crystal	space group	system	functional	result
TaNb2Ag6	R-3m	-	r²SCAN+D3(BJ)+SOC	average volume per atom 16.8 Å3/atom
cubic intermetallic ScPdNiGa	#216	-	PBEsol	average volume per atom 14.5 Å3/atom
monoclinic ordered Cd$_{0.8}$Zn$_{0.2}$S$_{0.2}$Te$_{0.4}$Se$_{0.4}$	#5	-	r²SCAN	average volume per atom 29.2 Å3/atom
monoclinic thallium palladium mercury chloride (Tl$_2$PdHgCl$_6$)	#12	(100) surface plane, 10.3 Å film	HSE06	ionisation energy 6.92 eV